Calculated properties

α-cristobalite SiO2(101) with 4.9 single silanols per nm², band of the O-H stretch of weakly hydrogen-bonded OH bonded to Si (3 modes per cell) at the reacting site after the step O-SiMe3* + Si2Cl6 → O-Si(SiCl3)Cl2* + SiMe3Cl (earlier: SiMe3(NMe2) binds at O-H and loses NMe2 as HNMe2; SiCl3 = trichlorosilyl), 1.6 nm² cell by r2SCAN+rVV10 (remark: the product may have lower forms) -> mean bond length ⟨r⟩ of the stretching bonds 0.965 Å, Cartesian force constant of the bonded pair projected onto the bond axis 48.4 eV/Å², hydrogen-bond length from H to Cl or O 2.49 Å